Simulation summary

When a surface N atom (bonded to H and Si, and to Hf of the adsorbate; accepting an H bond from N; 0.1 Å above the adsorbate-free surface's top heavy atom) beside the adsorbed product of the step N-Hf(NMe2)3* + N2H4 → N-Hf(NMe2)2(NHNH2)* + HNMe2 (earlier: Hf(NMe2)4 binds at N-H and loses NMe2 as HNMe2) on β-Si₃N₄(0001) (6.0 NH₂/nm², 6.0 NH/nm²) (coverage 0.67 per nm²) is calculated with r2SCAN+rVV10 (remark: the product may have lower forms), the length of the N–H bond is 1.01 Å, the length of the N–Si bond is 1.70 Å, the length of the N-Hf bond to the adsorbed species is 2.11 Å and the hydrogen-bond distance to the H of the donor N–H group is 2.30 Å.
We ran r2SCAN+rVV10 on an N atom (in C11H25HfN3; bonded to H, 2 C and Hf; donating an H bond to O; N-C 1.47 to 1.48 Å, N-Hf 2.31 Å) of reacted HfCp(NMe2)3 (turned into C11H25HfN3 (with H2 from the slab, on O)) on α-quartz SiO₂(0001) with a geminal silanol density of 9.7 nm⁻² (coverage 0.70 per nm²) (remark: other products may be lower) and found that its length of the N–H bond is 1.05 Å, its r(H···O) as hydrogen-bond donor is 1.73 Å and its height along the surface normal, measured from the adsorbate-free slab's topmost heavy atom is 2.0 Å.
We ran r2SCAN+rVV10 on an N atom (bonded to 2 H and N, and to Hf of the surface) of intact adsorbed N2H4 on clean monoclinic HfO₂(-111) surface (coverage 0.76 per nm²) and found that its length of the N–H bond is 1.02 Å, its N–N bond length is 1.46 Å, its distance from adsorbate N to the bonded surface Hf atom is 2.48 Å and its height along the surface normal, measured from the adsorbate-free slab's topmost heavy atom is 0.9 Å.
When an N atom (bonded to 2 H and C, and to Si of the surface) of intact adsorbed aniline on p(2×2) asymmetric-dimer reconstruction of clean Si(100) (coverage 0.85 per nm²) is calculated with r2SCAN+rVV10, the length of the N–H bond is 1.02 Å, the length of the N–C bond is 1.47 Å, the distance from adsorbate N to the bonded surface Si atom is 2.08 Å and the height along the surface normal, measured from the adsorbate-free slab's topmost heavy atom is 1.5 Å.
When an N atom (bonded to 2 H and C, and to Ru of the surface) of intact adsorbed BuNH2 on H_fcc/Ru(0001) at θ_H = 1 (coverage 0.99 per nm²) is calculated with r2SCAN+rVV10, the length of the N–H bond is 1.02 Å, the length of the N–C bond is 1.48 Å, the distance from adsorbate N to the bonded surface Ru atom is 2.41 Å and the height along the surface normal, measured from the adsorbate-free slab's topmost heavy atom is 2.5 Å.
When an N atom (bonded to H and 2 C, and to Al of the surface) of intact adsorbed HNEtMe on OH-terminated amorphous Al₂O₃ (7.2 OH nm⁻²) (coverage 0.90 per nm²) is calculated with r2SCAN+rVV10 (remark: one small patch, and a learned potential made the glass; the surface is metastable, as it has a lower form), the length of the N–H bond is 1.02 Å, the min. N-C bond distance is 1.48 Å, the largest bonded N–C distance is 1.49 Å, the distance from adsorbate N to the bonded surface Al atom is 2.04 Å and the height along the surface normal, measured from the adsorbate-free slab's topmost heavy atom is 0.0 Å.